First-principles data

- LaIr4Ge6, (001)-oriented film, roughly 9 angstroms thick, using the ordered phase's crystallographic axes: HSE12s+SOC (remark: doubtful: this k-mesh is coarse for a metal) work function Φ 4.84 eV
- Hf3Ti2Se8Te2, sulfur substituting for selenium (site 1 of 8) in a sheet, 1 of 16 replaced: DFT (LDA) work function Φ 5.39 eV
- Mg3Ga2Al, (010)-oriented film, film thickness ca. 7 Å, Miller indices {001} in the underlying tetragonal lattice, Cd substitution at the outermost Mg positions: PBEsol+D3(BJ) (remark: doubtful) work function Φ 4.25 eV
- In5Ge, (010)-oriented film, thickness ≈ 8 Å: DFT (LDA) work function Φ 4.14 eV